BLYP+U predicts that aluminium vanadate (space group F-43m) has a static dielectric constant κ of 5.
LDA gives Al3AsSb2 (space group Imm2) a directional harmonic mean hole mass ⟨1/mh*⟩⁻¹ of 0.206 m0, a shear modulus (VRH average) of 35.20 GPa, a modulus of elasticity (Hill average) of 88.66 GPa, a νH of 0.260 and an empirical Vickers hardness estimate of 5.315 GPa.
HSE06+D3(BJ) predicts that Ga2NP (space group Cm) has a DOS near EF (about ±0.4 eV) of 0.040 states/eV per atom.
rVV10 gives sodium tin bromide (space group Cmc21) (+0.5% biaxial strain in the (010) plane) a calculated Eg (direct) of 2.372 eV.